DFT results

At the r²SCAN level, monoclinic Na2MnTiS4 in P2/m, monoclinic shows a site moments (Mn) of 4.18 μB and a site moments (Ti) of 0.34 μB.
According to r2SCAN+rVV10, monoclinic LaSiTe3 in P21/c, monoclinic has an elastic constant (C46) of -0.5 GPa.
According to HSE, monoclinic C14H19N2O2 in Cc, monoclinic has a sizes of the largest moments within atomic spheres (O) of 0.25 μB and a sizes of the largest moments within atomic spheres (N) of 0.25 μB.
At the r²SCAN level, Y3Ni13B2 in P6/mmm shows a states at the Fermi level per eV per atom of its element (Y 4d) of 0.27, a states at the Fermi level per eV per atom of its element (Ni 3d) of 0.52 and a states at the Fermi level per eV per atom of its element (B 2p) of 0.18.
According to r2SCAN+rVV10 shifted to the HSE06 gap, monoclinic C13H9BrN2O2 in P21, monoclinic has a refractive index at 589 nm (at 16° from a) of 1.68, a refractive index at 589 nm (along b) of 2.14 and a refractive index at 589 nm (at 12° from c) of 2.76.
According to r²SCAN, tetragonal ScRuIn5 in P4/mmm, tetragonal has a mean interband ε2 from 800 to 2500 nm of 29.
According to r²SCAN, Hf2Cu2Zn15 in R-3m has a plasma frequency of 4.23 eV, a rms Fermi velocity of 6.28 ×10⁵ m/s, a resistivity times mean free path of 18.1 ×10⁻¹⁶ Ω m², a lowest plasma frequency of 4.14 eV, a highest plasma frequency of 4.42 eV and a resistivity times mean free path along best axis of 17.1 ×10⁻¹⁶ Ω m².
According to r²SCAN, Ag3InGa9 in C2/m has a mean Bader basin volume (Ag) of 18.8 Å³, a mean Bader basin volume (In) of 26.4 Å³ and a mean Bader basin volume (Ga) of 18.6 Å³.
At the r²SCAN level, trigonal YbAl2Ge2 in P-3m1, trigonal shows a mean Bader charge (Yb) of 1.41 e, a mean Bader charge (Al) of 1.77 e and a mean Bader charge (Ge) of -2.47 e.
At the r2SCAN+rVV10 level, triclinic C12H16Br2O2 in P-1, triclinic shows a distance to the next valence band of 0.01 eV.
According to r2SCAN+U, tetragonal La3YCu2O8 in P4mm, tetragonal has a formation energy of -2.96 eV per atom.
According to r²SCAN, orthorhombic BiCuHfS4 in Imma, orthorhombic has an energy above hull of 23 meV/atom, a cohesive energy of 4.44 eV/atom, a density of 6.21 g/cm³ and a formation energy with spin-orbit coupling of -0.907 eV/atom.
According to r²SCAN, orthorhombic Ba2Pt(OH)8 in Pbca, orthorhombic has a mean electron effective mass of 1.60 electron masses.
According to r2SCAN shifted to the HSE06 gap, monoclinic Sr3Pd2O6 in C2/c, monoclinic has an onset of direct absorption at 1 per μm of 3.30 eV, a theoretical onset above band gap of 0.10 eV, an onset of direct absorption at 10 per μm of 3.63 eV, a direct absorption at 589 nm of 0.00 per μm and an efficiency of an ideal solar cell 0.5 μm thick by direct absorption of 2.2 %.
At the r2SCAN+rVV10 level, monoclinic Bi4Te5Se in C2/m, monoclinic shows an elastic constant (C11) of 58.8 GPa, an elastic constant (C12) of 13.9 GPa, an elastic constant (C13) of 15.0 GPa, an elastic constant (C22) of 71.3 GPa, an elastic constant (C23) of 26.8 GPa and an elastic constant (C33) of 49.3 GPa.
According to r2SCAN+rVV10, orthorhombic SnGeS2 in Pmc21, orthorhombic has a hole density of states mass of 0.59 m_e, an effective density of valence states at 300 K of 1.1e+19 per cm³ and a distance to the next valence band of 0.25 eV.